Computed values

compound, case, functional, remark, result
unsupported 8-cation-layer HfO₂ (100) slab cleaved from the tetragonal P42/nmc phase, "reference cell for hkl: 3.6 × 3.6 × 5.2 Å, adsorbate loading per face: 1 HF per 37 Å²", one-shot HSE06 on r²SCAN+rVV10 orbitals and geometries, this method missed its lab check; it may have no barrier to the lower form; sensitive to the arrangement of H; only metastable; the k-mesh can miss a band edge, E_vac − E_VBM(bulk) averaged over both surfaces 8.34 eV
polar o-phase (Pca21) ZrO₂ (011) film with 8 layers of metal ions and vacuum on both sides, "polar c axis, coverage of 4 H₂O per 38 Å² on each face", one-shot HSE06 on r²SCAN+rVV10 orbitals and geometries, not checked against measurements; some molecules are loosely bound and turn easily; sensitive to the arrangement of H; the k-mesh can miss a band edge, ionisation potential at the positive polar surface 5.95 eV; ionization energy (IE) at the face with negative polarization charge 6.82 eV; electron affinity (EA) on the face with positive polarisation charge 1.64 eV; electron affinity of the negative polar surface 2.51 eV; computed E_g (counting any surface states) 4.3 eV
a free-standing (110) film of 6 cation layers cut from tetragonal (P42/nmc) Hf0.5Zr0.5O2, "indexed on a 3.6 × 3.6 × 5.2 Å cell, Hf and Zr in alternate planes, at -1.5% biaxial strain, bare", one-shot HSE06 on r²SCAN+rVV10 orbitals and geometries, not checked against measurements; it may have no barrier to the lower form; only metastable; the k-mesh can miss a band edge, two-surface average ionization energy (IE) 8.41 eV; χ (mean of both faces) 3.24 eV; computed E_g (counting any surface states) 5.2 eV